Calculated properties

Calculations on the (11-20) facet of trigonal MgCdSTe (P3m1, no. 156) (8.6 Å thick) with HSE06@PBE yield a calculated band gap of 2.69 eV.
Calculations on the (010) surface of ZrTiSi4 (Amm2) (3.6 Å film) with LDA yield a vacuum work function of 4.29 eV.
Calculations on the (11-20) facet of hexagonal tantalum monosulfide (TaS) (P-6m2, no. 187) (9.8 Å thick) with PW91 yield a near-Fermi-level density of states (DOS, window half-width ≈ 0.2 eV) of 0.652 states/eV per atom.
Calculations on V_{Si}^0 (site 2 of 4) in monoclinic ordered Hf0.5Ti0.5Si2 (P2_1/m, no. 11) (24-site supercell) with PBEsol yield a mean outward displacement of first-shell atoms from the defect site of -0.012 Å and a maximum change in position of a host atom of 0.087 Å.
Calculations on monoclinic Hf2Sn2Se3S5 (Cm, no. 8) with PET-OMAD-S+D3(BJ) (machine-learned potential) yield a B0 of 44 GPa.
Calculations on Cl substituting for O (next to 3 Al and 1 Ga) in monoclinic GaAlO3 (C2/m) (8.33% Cl) with PBEsol yield a unit cell dimension a of 12.58 Å, a cell length b of 3.013 Å, a unit-cell parameter c of 5.986 Å, a mean dopant-site bond length (CN = 4) of 2.434 Å and a ΔV/V (per-atom volumes) of 10.16 %.
Calculations on orthorhombic TiV2NbO8 (Pmmm, no. 47) with PBEsol yield a cell volume per atom of 10.4 Å3/atom.
With LDA, we obtain for a (001) film of MgMnGe (about 13 Å thick) a net spin moment of 0.60 μB/atom.
Calculations on a vanadium-on-Hf substitution in trigonal HfZrS2Se2 (P-3m1, no. 164) (1 out of 4) with rev-vdW-DF2 (remark: doubtful: the moment doesn't fit the electron count, so bands are partly filled on this k-mesh) yield a total spin moment ms of the cell of 1.233 Bohr magnetons and a highest spin moment of any atom of 1.308 Bohr magnetons.
With LDA, we obtain for Zn_{Co} (next to 6 Co, 1 Ge and 6 Si) in rhombohedral ordered CoGe0.25Si0.75 (R3, no. 146) (1 out of 16) (remark: doubtful) a total spin moment ms of the cell of 0.000 Bohr magnetons and a highest spin moment of any atom of 0.000 Bohr magnetons.
Calculations on monoclinic GaAl3PAs3 (Cm, no. 8) with PBE yield an E_f of -0.48 eV/atom.
With r2SCAN, we obtain for a sheet of Sc2Te3 (R-3m) (3 layers) a VBM depth below vacuum of 5.48 eV.
Calculations on the (110) facet of 3C-aluminium nitride (15.5 Å thick) with r2SCAN yield an electron affinity χ of 2.54 eV. In the lab, AlN (P63mc) shows an electron affinity of 1.9 eV.
Calculations on a neutral Te vacancy in BeGeCTe (I212121) (under +3% of biaxial strain in the (010) plane (on the ordered crystal's own axes), 32-atom cell, from the pure elements) with LDA (remark: doubtful: it includes the strain energy of another functional's geometry) yield a defect formation enthalpy ΔHf of 0.58 eV.
Calculations on Ti2SiGe (P-6m2) with PBEsol yield a unit cell dimension a of 3.476 Å, a unit-cell parameter c of 6.464 Å, a mass density of 4.823 g/cm^3, an average distance from each atom to its closest neighbor of 2.566 Å and a minimum distance between any two atoms of 2.555 Å.
Calculations on an isolated sheet of rhombohedral BiSbTe3 (R-3m, no. 166) (2-layer-thick film) with PBE+D3(BJ) yield an energy of cleavage of 0.46 J/m^2.
With PBEsol, we obtain for the (11-20) facet of hexagonal ordered Zr0.5Ti0.5N (P-6m2, no. 187) (7.6 Å thick) a vacuum work function of 3.65 eV.
With r2SCAN, we obtain for N substituting for S in CdMgSSe (Pmm2) (1 in 8) a unit cell dimension a of 4.081 Å, a cell length b of 4.159 Å, a unit-cell parameter c of 5.867 Å, a mean dopant-site bond length (CN = 4) of 2.099 Å and a ΔV/V (per-atom volumes) of -3.113 %.
With HSE06@PBE, we obtain for the (11-20) surface of CsNaCl2 (R-3m) (11.1 Å film) a calculated band gap of 5.42 eV.
With AM05, we obtain for Sb_{Pb} in trigonal PbSn2SSe2 (P3m1, no. 156) (1 out of 4) a calculated gap between the highest occupied and lowest unoccupied levels of 0.000 eV.
With rev-vdW-DF2, we obtain for Si substituting for As (next to 4 Nb and 2 Ta) in TaNb5As3P3 (Cm) (11.1% Si) a near-Fermi-level density of states (DOS, window half-width ≈ 0.4 eV) of 0.297 states/eV per atom.
Calculations on P_{i}^0 in trigonal In2GaB3N3P3 (P31m, no. 157) (36-site supercell) with optB88-vdW (remark: doubtful) yield a total spin moment ms of the cell of 0.407 Bohr magnetons and a highest spin moment of any atom of 0.080 Bohr magnetons.
Calculations on hexagonal ordered In0.5Ga0.5Se (P6_3mc, no. 186) with PBE+D3(BJ) yield a unit cell dimension a of 3.890 Å, a unit-cell parameter c of 16.38 Å, a mass density of 5.298 g/cm^3, an average distance from each atom to its closest neighbor of 2.569 Å and a mean interlayer distance of 8.189 Å.
Calculations on orthorhombic tin(II) oxide (SnO) (Pmn2_1, no. 31) with LDA yield an E_f of -1.29 eV/atom. Measurements on SnO (P4/nmm) find a formation enthalpy of -280.7 kJ/mol (298 K).